Computed values

compound	symmetry	case	functional	remark	result
the aqueous equilibrium [TiO(H2O)5]²⁺ + HSO4⁻ + H⁺ ⇌ [Ti(SO4)(H2O)5]²⁺ + H2O	-	ligand, in any protonation state: sulfate	ωB97M-V/SMD//B3LYP-D4 with 12 explicit outer waters plus a DLPNO-CCSD(T) correction found without them	not checked against measurements, and ωB97M-V/SMD's mean absolute error on binding constants is 1.8 log units; a species may have a lower form	logarithm of the equilibrium constant (log_10 K) at 25 °C -10.1
beta1-Cu3Al	-	(001) top surface, current along [110], single crystal with fully diffuse surfaces	r2SCAN + a Boltzmann size-effect model	not checked against measurements; its bulk resistivity comes from a calculation that missed its lab check; the phonons aren't converged; the lattice has imaginary phonons at 295 K in one or more functionals	thin-film resistivity at 295 K and 5 nm thickness 10.8 micro-ohm cm; thin-film resistivity at 295 K and 10 nm thickness 7.73 micro-ohm cm; thin-film resistivity at 295 K and 20 nm thickness 6.02 micro-ohm cm
isolated Mo adatom on graphene	-	-	PBEsol	the same calculation in r2SCAN+rVV10 missed its lab check on metal adatoms; functionals disagree on its spin	energy of adsorption from the free atom (negative for stable adsorption) -0.802 eV
4H-silicon carbide	P6_3mc, no. 186	oxygen–vacancy complex (O_C–Vac_Si), on the hexagonal site of C and the quasi-cubic site of Si, net spin 2 μB at charge 0 and 1 μB at charge -1	r2SCAN	such values missed their lab check	emission bandwidth at 0 K for electron capture by a center of charge 0 0.33 eV; PL band width W(0 K) for hole capture by the -1 state 0.36 eV
neutral Se atom interacting with a neutral Sn atom in vacuum	-	lowest electronic state found, relative to the separate atoms	scalar-relativistic PBE0	not checked against measurements	potential energy of interaction with the atoms 1.3 Å apart 50.43 eV; potential energy of interaction with the atoms 1.4 Å apart 32.08 eV; potential energy of interaction with the atoms 1.5 Å apart 19.63 eV; potential energy of interaction with the atoms 1.6 Å apart 11.09 eV; potential energy of interaction with the atoms 1.8 Å apart 1.322 eV; potential energy of interaction with the atoms 2 Å apart -2.909 eV
reaction in which Cl2 oxidizes the Si-Si bond of the silicon model cluster Si(SiH3)2(OH)-SiH3 in water	-	3 further explicit waters, etchant at 1 mol/L, one-step oxidation	r2SCAN-D4/SMD//B3LYP-D4	this method missed its lab check	G(reactant complex) − G(separated reactants) at 25 °C 17.3 kJ/mol; Gibbs energy of the transition state relative to the separated reactants (2 Si-Cl bonds form, Si-Si breaks and Cl-Cl breaks, 25 °C) 39.2 kJ/mol; Gibbs free energy change from the separated reactants to the product complex at 25 °C -373.7 kJ/mol
gas-phase dissociation TiCl2(NMe2)⁻ → TiCl(NMe2) + Cl⁻	-	-	ωB97M-V//ωB97X-D3(BJ)	not checked against measurements	ΔE of dissociation at 0 K 2.53 eV
tetragonal Li2LaTa2O7	I4/mmm, no. 139	r2SCAN structure	LAK	-	average carrier speed at the Fermi level 5.50 ×10⁵ m/s
gas-phase dissociative electron attachment e⁻ + Ta(vinyl)F4 → Ta(vinyl)F3⁻ + F	-	-	PBE0-D3(BJ)//ωB97X-D3(BJ)	not checked against measurements	thermodynamic energy threshold E_thr at 0 K 4.89 eV
amorphous In-Ga-Zn oxide (In:Ga:Zn = 1:1:4)	-	O atom (neighbours Ga at 1.85 Å (which has 4 O), Zn at 1.93 Å (4 O), Zn at 1.95 Å (3 O); 3.22 Å from the defect) at an O vacancy (charge +1; the missing O was bonded to 4 Zn; nearest metals Zn at 1.8 Å, Zn at 1.9 Å, Zn at 2.0 Å, Zn at 2.3 Å and Ga at 3.5 Å)	r2SCAN	not checked against measurements; a learned potential made the glass; this form is never the stable one in HSE06	¹⁷O isotropic hyperfine coupling constant -15.2 MHz; smallest-magnitude principal component of the oxygen-17 hyperfine interaction -5.5 MHz; intermediate-magnitude ¹⁷O A-tensor principal component -5.7 MHz; ¹⁷O HFC tensor principal value of greatest magnitude -34.5 MHz
bare Mo(110) slab	-	surface Mo atom (bonded to 10 Mo; level with the surface's top heavy atom; one of 16 alike)	r2SCAN+rVV10	-	length of the shortest molybdenum–molybdenum bond 2.65 Å; longest Mo–Mo bond length 3.14 Å
InGaZnO4 (amorphous, low density, 5.53 g/cm³)	-	O atom (bonded to 4 In at 2.16 to 2.21 Å), defect-free, quenched sample 4	HSE06 on r2SCAN geometries	such values missed their lab check; a learned potential made the glass	electric quadrupole coupling constant C_Q of the O-17 nucleus 2.71 MHz
hydroxylated MgO(111), with 13.1 bridging OH per nm²	-	band of the O-H stretch of OH bonded to three Mg (12 modes per cell), 0.9 nm² cell	rev-vdW-DF2	-	mean length of the bonds involved in the stretch 0.964 Å
amorphous In-Ga-Zn oxide (In:Ga:Zn = 2:1:1)	-	Zn atom (neighbours O at 1.94, 2.01 and 2.03 Å; H at 1.67 Å; nearest metal In at 2.95 Å; 1.67 Å from the defect) at interstitial H (charge -1; as H on metal; nearest metals Zn at 1.7 Å, In at 2.0 Å, Ga at 2.7 Å, In at 3.2 Å and In at 3.3 Å)	LAK ΔSCF on r2SCAN geometries	not checked against measurements; a learned potential made the glass; usually not the lowest form at this charge; without the cell's charged background, about 0.2 eV higher per unit of positive charge	Zn 2p BE shift vs. mean Zn BE of the defect-free film -0.10 eV
the gas-phase dissociative electron attachment e⁻ + CH2=CHCN → CH2CCN⁻ + H	-	parent molecule: acrylonitrile	B2GP-PLYP-D3(BJ)//ωB97X-D3(BJ)	not checked against measurements	thermodynamic energy threshold E_thr at 0 K 2.51 eV
neutral Na atom interacting with a neutral Pd atom in vacuum	-	lowest electronic state found, relative to the separate atoms	scalar-relativistic CCSD(T)	not checked against measurements	potential energy of interaction with the atoms 0.2 Å apart 9336.0 eV; potential energy of interaction with the atoms 0.25 Å apart 5733.6 eV; potential energy of interaction with the atoms 0.3 Å apart 3747.5 eV; potential energy of interaction with the atoms 0.35 Å apart 2591.5 eV; potential energy of interaction with the atoms 0.4 Å apart 1865.6 eV; potential energy of interaction with the atoms 0.45 Å apart 1354.5 eV
neutral Co atom interacting with a neutral Re atom in vacuum	-	lowest electronic state found	scalar-relativistic r2SCAN	-	ΔE from the lowest to the next-lowest electronic configuration found at R = 0.8 Å 0.91 eV; ΔE from the lowest to the next-lowest electronic configuration found at R = 0.9 Å 0.73 eV; ΔE from the lowest to the next-lowest electronic configuration found at R = 1 Å 0.43 eV; ΔE from the lowest to the next-lowest electronic configuration found at R = 1.1 Å 0.09 eV; ΔE from the lowest to the next-lowest electronic configuration found at R = 1.2 Å 0.15 eV; ΔE from the lowest to the next-lowest electronic configuration found at R = 1.3 Å 0.32 eV
α-cristobalite SiO2(101) with 4.9 single silanols per nm²	-	C atom (in C10H24MoN3; bonded to 3 H and C; one of 6 alike) of the adsorbed product of the step O-H* + Mo(NtBu)2(NMe2)2 → O-Mo(NtBu)2(NMe2)* + HNMe2, coverage 0.61 per nm²	r2SCAN ΔSCF on r2SCAN+rVV10 geometries	its lab check passed, but had no case like this; the product may have lower forms	C 1s core ionization energy (relative to the vacuum level of the surface with no adsorbate, calibrated using one experimental peak) 289.95 eV
gas-phase ion-pair formation e⁻ + Hdmae → (CH3)2NCHCH2OH⁺ + H⁻ + e⁻	-	parent molecule: 2-dimethylaminoethanol	ωB97M-V//ωB97X-D3(BJ)	not checked against measurements	thermodynamic energy threshold E_thr at 0 K 8.42 eV
adsorbate-free Co(0001) surface	-	ordered monolayer of the amine C18H39N (R-NH2 → RNH2*, R = octadecyl)	optB88-vdW on rev-vdW-DF2 geometries	this kind of calculation missed its lab check	grafting density σ with minimum energy per molecule (σ = 3.81, 4.76 or 5.44) 4.76 molecules/nm²
(La, Al) co-substituted perovskite SrTiO3 (4 La on Sr sites and 4 Al on Ti sites per 8 formula units)	-	one quasi-random cell, stress-free, space group Cc, pseudocubic axes a ≤ b ≤ c	r2SCAN+rVV10	not checked against measurements; omits the quantum motion that keeps real SrTiO3 non-polar; includes local shifts around the defects	average polar displacement of Ti along a 0.008 Å; average polar displacement of Ti along b 0.017 Å; mean polar off-centring of titanium along the c axis 0.017 Å; ionic polarization calculated from formal charges 1.2 μC/cm²
α-Al2O3	R-3c	Ni on Al's site, charge +1, no free-carrier scattering, averaged over directions	PBEsol (partly with r2SCAN force constants) + T-matrix and Boltzmann transport	the same calculation in r2SCAN missed its lab check on dopants that give free carriers; the defect's scattering is probably a little low	lattice thermal conductivity at 300 K for a defect concentration of 1 × 10¹⁷ cm⁻³ 36.5 W/mK; κ_ph (T = 300 K, n_def = 1 × 10¹⁸ cm⁻³) 36.4 W/mK; k_L (300 K, defect conc. 1e19 cm⁻³) 36.1 W/mK; lattice thermal conductivity (LTC) with 1 × 10^20 defects/cm^3 at T = 300 K 33.2 W/mK; lattice thermal conductivity κ_L (300 K, 1e21 defects/cm³) 22.3 W/mK
gas-phase dissociative electron attachment e⁻ + Ga(EtCp)Me → GaMe + EtCp⁻	-	-	B2GP-PLYP-D3(BJ)//ωB97X-D3(BJ)	not checked against measurements	thermodynamic energy threshold E_thr at 0 K -0.43 eV
[GeCl(OH)4]⁻ anion in water	-	trigonal bipyramidal, singlet	ωB97M-V/SMD//B3LYP-D4 with no outer waters	-	E(HOMO) -9.873 eV; lowest virtual orbital energy ε_L (possibly a diffuse state) 0.592 eV; solvation free energy (continuum model) -259.6 kJ/mol; electric dipole moment μ (centre-of-mass origin) 3.80 D